compound, system, method, result
gaseous Fe(C14H16) (C14H16 has SMILES CC(CCc1ccc[cH-]1)c1ccc[cH-]1), "derived from the crystal (space group P21/c, 4 formula units per primitive cell)", rev-vdW-DF2, dipole moment 0.69 D; lowest harmonic vibrational wavenumber 58 cm^-1; d_avg(Fe–C) 2.027 Å
gaseous IrH(CH2CHCH2)I(CO)2, -, ωB97X-D3(BJ), dipole moment 4.99 D
gaseous Mo(cyclo[CH2CHCHCHCHCHCH])(Si(OSiH3)3)(CH3)(CO)2, -, ωB97X-D3(BJ), dipole moment 4.49 D
gaseous WO2(CH3O)2, -, ωB97X-D3(BJ), dipole moment 3.42 D